Computed values

a-Al₂O₃ slab with 7.2 surface OH per nm², reaction O-H* + MoOCl4 → O-MoOCl3* + HCl at a full inhibitor layer of aniline (bound by aniline + OH* → C6H6N* + H2O; 4.5 per nm²), less one molecule per cell,, 1.11 nm² cell, gas at 10 Pa by transition-state theory on rev-vdW-DF2//r2SCAN+rVV10 (remark: not checked against measurements; from a constrained structure, not a true saddle; one patch of a glass that a learned potential made; the slab has a lower form; the true top may be higher; with estimated vibrations) → log10 of the rate constant from the adsorbed state in s⁻¹ at 400 °C -0.3
NH₂/NH-terminated amorphous Si₃N₄ (4.3 NH₂/nm², 4.3 NH/nm²), reaction [C7H5O2]* + Ru(EtCp)2 → EtCp* + [C7H5O2]Ru(EtCp) (Ru(EtCp)2 = bis(ethylcyclopentadienyl)ruthenium) at a full inhibitor layer of benzoic acid (bound by PhCOOH + NH2* → C7H5O2* + NH3; 4.3 per nm²), less one molecule per cell,, 1.16 nm² cell, gas at 10 Pa by transition-state theory on ωB97M-V//r2SCAN+rVV10 (remark: not checked against measurements; from a constrained structure, not a true saddle; its edge-sharing tetrahedra may be unusually reactive; one patch of a glass that a learned potential made; the slab has a lower form; with estimated vibrations) → log10 of the rate constant from the adsorbed state in s⁻¹ at 250 °C -55.1
clean TiN(100), reaction [C2H3O2]* + Ru(chd)(CO)3 → [C2H3O2]Ru(chd)(CO)2* + CO (Ru(chd)(CO)3 = tricarbonyl(1,3-cyclohexadiene)ruthenium) at a full inhibitor layer of acetic acid (bound by AcOH → C2H3O2* + ½ H2; 5.6 per nm²), 1.78 nm² cell, gas at 10 Pa by transition-state theory on rev-vdW-DF2//r2SCAN+rVV10 (remark: not checked against measurements; from a constrained structure, not a true saddle; its electronic state is in doubt; with estimated vibrations) → log10 of the rate constant from the adsorbed state in s⁻¹ at 250 °C -29.0
a-SiO₂ slab with 4.1 surface OH per nm², reaction EtOH → OEt* + H* (by O-H scission, opening one of the surface's Si-O bonds; EtOH = ethanol), 1.45 nm² cell, gas at 10 Pa by transition-state theory on ωB97M-V//r2SCAN+rVV10 (remark: r2SCAN+rVV10 missed its lab check on sticking probabilities; a lower path may exist; one patch of a glass that a learned potential made; the slab has a lower form; with estimated vibrations) → log10 of the rate constant from the adsorbed state in s⁻¹ at 250 °C 0.0
Ru(0001) (clean surface), reaction HfCpCl3 → Hf(C5H5)Cl2* + Cl* (HfCpCl3 = trichloro(cyclopentadienyl)hafnium) at a full inhibitor layer of bis(dimethylamino)dimethylsilane (bound by SiMe2(NMe2)2 → SiC6H17N2* + ½ H2; 1.9 per nm²), 1.57 nm² cell, gas at 10 Pa by transition-state theory on rev-vdW-DF2//r2SCAN+rVV10 (remark: not checked against measurements; from a constrained structure, not a true saddle; the inhibitors move aside, over an unknown barrier; the top may be a constrained point on the way into the layer; with estimated vibrations) → log10 of the rate constant from the adsorbed state in s⁻¹ at 250 °C 0.8
amorphous TiO2 with 4.1 OH per nm², reaction O-[C5H13O2Si]* + HfCl4 → O-HfCl3* + [C5H13O2Si]Cl* at a full inhibitor layer of trimethoxy(propyl)silane (bound by Si(nPr)(OMe)3 + H* → SiC5H13O2* + CH4O; 2.0 per nm²), 1.46 nm² cell, gas at 10 Pa by transition-state theory on ωB97M-V//r2SCAN+rVV10 (remark: not checked against measurements; from a constrained structure, not a true saddle; one patch of a glass that a learned potential made; the top may be a constrained point on the way into the layer; with estimated vibrations) → log10 of the rate constant from the adsorbed state in s⁻¹ at 250 °C 3.0
a-HfO₂ slab with 6.7 surface OH per nm², reaction O-H* + HfCl4 → O-HfCl3* + HCl at a full inhibitor layer of pyrrole (bound by pyrrole + OH* → C4H4N* + H2O; 3.3 per nm²), 1.19 nm² cell, gas at 10 Pa by transition-state theory on ωB97M-V//r2SCAN+rVV10 (remark: not checked against measurements; from a constrained structure, not a true saddle; one patch of a glass that a learned potential made; the true top may be higher; with estimated vibrations) → log10 of the rate constant from the adsorbed state in s⁻¹ at 250 °C 3.4
W(110) (clean surface), reaction Hf(NMe2)4 → Hf(NMe2)3* + NMe2* (Hf(NMe2)4 = tetrakis(dimethylamido)hafnium) at a full inhibitor layer of pyrrole (bound by pyrrole → C4H4N* + ½ H2; 4.7 per nm²), 1.48 nm² cell, gas at 10 Pa by transition-state theory on rev-vdW-DF2//r2SCAN+rVV10 (remark: not checked against measurements; from a constrained structure, not a true saddle; with estimated vibrations) → log10 of the rate constant from the adsorbed state in s⁻¹ at 250 °C -38.6
bare Cu(111), reaction CoCp2 → Co(C5H5)* + C5H5* (CoCp2 = bis(cyclopentadienyl)cobalt) at a full inhibitor layer of butanethiol (bound by BuSH → C4H9S* + ½ H2; 6.1 per nm²), less one molecule per cell,, 1.48 nm² cell, gas at 10 Pa by transition-state theory on optB88-vdW//r2SCAN+rVV10 (remark: not checked against measurements; a surface atom is drawn up, over an unknown barrier; from a constrained structure, not a true saddle; with estimated vibrations) → log10 of the rate constant from the adsorbed state in s⁻¹ at 250 °C -23.5